HgZnSe2 (P3m1) | PBE (remark: doubtful: it includes the strain energy of another functional's geometry) | ΔH$_f$: -0.42 eV/atom
InGaNAs (P3m1, no. 156), (11$\bar{2}$0) plane strained biaxially by -0.5% | r2SCAN | atomic volume: 18.9 Å^3/atom
mercury indium selenide (HgIn$_2$Se$_4$) (I$\bar{4}$, no. 82) | r2SCAN | unit cell dimension a: 5.945 Å | unit-cell edge length c: 11.67 Å | ρ: 6.009 g/cc | mean distance to the closest neighbouring atom: 2.621 Å [measured: a = 5.75, c = 11.7 Å (defect chalcopyrite, 298 K), density 6.3 g/cm³ (defect chalcopyrite)]
CdZnAsI (R3m, no. 160), -3% biaxial (0001) strain at constant perpendicular cell length | r2SCAN | calculated band gap E$_g$: 0.00 eV
ordered Ge$_{0.5}$Si$_{0.5}$S$_2$ (I$\bar{4}$, no. 82) | mBJ | effective mass of electrons: 1.29 m0
hafnium silicate (HfSiO$_4$) (P$\bar{6}$m2, no. 187), (10$\bar{1}$0) plane strained biaxially by +1% | PBEsol | calculated band gap E$_g$: 4.83 eV [measured: unstrained HfSiO4 (amorphous): band gap 6.0 eV]
ZrSn$_3$S$_8$ (R$\bar{3}$m, no. 166), -3% [0001] uniaxial strain | PBE | mean lateral strain ε$_{lat}$: 0.613 %
ordered CaZr$_{0.5}$Ti$_{0.5}$O$_3$ (Amm2, no. 38) | PBEsol | ρ: 4.056 g/cc | mean distance to the closest neighbouring atom: 2.002 Å | unit cell dimension a: 3.904 Å | unit cell dimension b: 7.828 Å | unit-cell edge length c: 8.448 Å | closest interatomic contact involving titanium: 1.780 Å